Simulation summary

CoTl$_{2}$GeO$_{6}$ (#146), substitutional Pb on the Ge site, 1 in 4 by HSE -> M$_{tot}$ per cell 12 μB, largest on-site spin moment 2.725 μB
zinc-blende ZnS (#216), substitutional B on the Zn site, 1 in 27 by GGA-PBEsol (remark: doubtful) -> M$_{tot}$ per cell 0.247 μB, largest on-site spin moment 0.029 μB
CsBe$_{2}$I$_{5}$ (#5), substitutional Te on the I site (site 1 of 3), 1 in 20 by GGA-PBEsol -> M$_{tot}$ per cell 1 μB, largest on-site spin moment 0.307 μB
Rb$_{2}$P$_{3}$ (#69), neutral Rb vacancy (10-fold site), 30-atom cell by DFT-LDA (remark: doubtful) -> M$_{tot}$ per cell 0.000 μB, largest on-site spin moment 0.000 μB
Li$_{7}$TaO$_{6}$ (#146), substitutional Sn on the Li site (site 1 of 3), 1 in 14 by GGA-PBEsol -> M$_{tot}$ per cell 1 μB, largest on-site spin moment 0.174 μB
FeIr3 (P4/mmm), Bi substituting for Ir (site 2 of 2), 1 in 24 by HSE (remark: doubtful) -> M$_{tot}$ per cell 1.769 μB
gallium selenide (GaSe) (#187), substitutional Ir on the Ga site (site 1 of 2), 1 in 16 by GGA-PBEsol (remark: doubtful) -> M$_{tot}$ per cell 0.044 μB
Cs$_{2}$Y$_{2}$S$_{3}$Te (#156), neutral Y vacancy (next to 6 S), 32-atom cell by r2SCAN+D3(BJ)-ATM (remark: doubtful: the moment doesn't fit the electron count, so bands are partly filled on this k-mesh) -> M$_{tot}$ per cell 2.556 μB, largest on-site spin moment 0.471 μB